Simulation summary

[r2SCAN+rVV10 with HSE06 band edges] Pm-3m ErMg(100) on I-42m Cu2ZnGeS4(001) (remark: this method failed a lab check: a barrier's change between two metals on one substrate; 4f levels left out): n-type barrier height = 1.13 eV, p-type barrier height = 0.535 eV
[r2SCAN+rVV10 with HSE06 band edges] Pnnm RuP2(101) on C2/m Ga2O3(100): valence-band edge of the film above that of the substrate = 3.48 eV, conduction-band edge of the film above that of the substrate = 0.360 eV
[r2SCAN+rVV10 with HSE06 band edges] tetragonal AlInAs2(100) [zincblende (110)]/orthorhombic RuSb2(010) interface: valence-band edge of the film above that of the substrate = 0.0354 eV, conduction-band edge of the film above that of the substrate = 0.912 eV
[r2SCAN+rVV10] orthorhombic Cu2GeTe3(010)/trigonal La2O3(0001) (remark: this method failed a lab check: work of separation): W_sep = 0.491 J/m2
[HSE06 + spin-orbit coupling] In0.75Al0.25As0.3125P0.125Sb0.5625/Cd0.3125Mg0.6875Te on MgSe0.1875Te0.8125(110) (remark: this method failed a lab check: barrier for electrons): conduction-band edge of the second layer above that of the first layer = 1.20 eV
[r2SCAN+rVV10] orthorhombic WTe2(001)/orthorhombic Co2Si(001): W_sep = 1.08 J/m2, minimum distance across the interface d_min = 2.47 Å, CPD = -0.147 eV
[HSE06 + spin-orbit coupling] Al0.1875In0.8125P/Al0.125In0.875As heterojunction, coherently strained to (001)-oriented InP: conduction-band edge of the second layer above that of the first layer = -0.544 eV, valence-band edge of the first layer above that of the second layer = -0.532 eV, calculated band gap of the first layer = 1.68 eV, calculated band gap of the second layer = 0.600 eV
[r2SCAN+rVV10] hexagonal Zr5Al3C(10-10)/hexagonal InGaO3(0001) (remark: this method failed a lab check: work of separation): W_sep = 3.34 J/m2